Formula	System	Theory	Remark	net areal density of Al atoms added per cycle at 200 °C [atoms/nm²]	net areal density of Ni atoms added per cycle at 200 °C [atoms/nm²]
thermal ALD of Ni2Al3 on Al-terminated Ni2Al3(10-11) from NiCp(NO), then AlH3(N(CH3)3)	doses: 10 Pa for 2 s then 100 Pa for 10 s, with 5 s purges	a mean-field microkinetic model on rev-vdW-DF2 (worse than guessing on published processes)	this model missed its lab check; growth from the precursor alone may be false; the model has no sink for the precursor's carbon, so any that stays limits growth; saturation is unsure, as dense layers rebuild the surface; no growth of Ni2Al3, with solid Al2O3 favoured; that may be false, as this functional puts deposition too far uphill; the co-reactant alone keeps depositing its own metal; not yet steady	0.00	0.00